First-principles data

At the r2SCAN+rVV10 level, intermetallic Yb<sub>4</sub>Bi<sub>3</sub> in I-43d, #220 (treated as non-magnetic) shows a ρ<sub>calc</sub> of 10.46 g/cm³, an E<sub>coh</sub> of 3.43 eV per atom and an electronic DOS g(E<sub>F</sub>) of 1.877 per eV per atom.

According to r2SCAN+U, NaFe<sub>2</sub>F<sub>6</sub> (sodium iron fluoride) in P312, #149 has a ρ<sub>calc</sub> of 3.52 g/cm³ and a decomposition energy ΔE<sub>d</sub> (compound minus competing phases) of 23 meV atom⁻¹.